Calculated properties

Formula & Symmetry & Theory & Result \\
\hline
AgBiOTe & P4/nmm & HSE06 & theoretical band-gap energy 0.6 eV \\
K2CaTa2O7 & I4/mmm & HSE06 & theoretical lowest direct bandgap 4.11 eV; theoretical energy gap including spin-orbit interaction 3.59 eV; theoretical Eg^dir (with SOC) 4.03 eV \\
monoclinic BaInTaO₅ & C2/c, monoclinic & r²SCAN shifted to the HSE06 gap & refractive index for 589 nm light polarised at an angle of 3° to the a-axis 1.99; n (E ∥ b, λ = 589 nm) 2.01; refractive index at 589 nm nearly normal to the ab plane 2.02 \\
monoclinic HgBF₄ & C2/m, monoclinic & r²SCAN+rVV10 & theoretical lowest direct bandgap 3.71 eV; theoretical energy gap including spin-orbit interaction 3.33 eV \\
BaSr3Mg4 & P4/mmm & r2SCAN & ΔHf 0.0 eV/atom \\
Ta2VO6 & C2/m & r²SCAN+U shifted to the HSE06 gap & theoretical absorption threshold measured from the band-gap energy 0.25 eV; direct absorption onset at α = 10 μm⁻¹ 3.14 eV; α_direct at λ = 589 nm 0.00 per μm; limiting efficiency of a 0.5-micrometre-thick solar cell based on the direct absorption spectrum 6.8 % \\
TaNb & Pm-3m & r2SCAN & interband part of Im ε(ω) at a photon energy of 0.5 eV 6.6; interband part of Im ε(ω) at a photon energy of 0.75 eV 4.9; interband part of Im ε(ω) at a photon energy of 1 eV 6.3; interband part of Im ε(ω) at a photon energy of 1.25 eV 8.4; interband part of Im ε(ω) at a photon energy of 1.5 eV 9.0; interband part of Im ε(ω) at a photon energy of 2 eV 9.3 \\
orthorhombic CoGeTe & Pbca, orthorhombic & r2SCAN & distance to the convex hull 18 meV per atom; cohesion energy 3.75 eV/atom; density ρ 8.08 g cm⁻³; ΔEf with SOC -0.116 eV/atom \\
monoclinic Cu₈Au₂Si & C2/m, monoclinic & r2SCAN & Vzz at the Si nucleus 0.86 ×10²¹ V/m²; ηQ(Si) 0.92 \\
orthorhombic TaPtGe & Pnma, orthorhombic & r2SCAN & N(EF) including spin-orbit coupling 0.45 per eV per atom \\
cubic AgPt₂Se₄ & Fd3̄m, cubic & r2SCAN & N(EF) including spin-orbit coupling 0.64 per eV per atom \\
tetragonal La₂MnIr₃As₄ & P4̄m2, tetragonal & r2SCAN & total magnetic moment per atom 0.0 μB per atom \\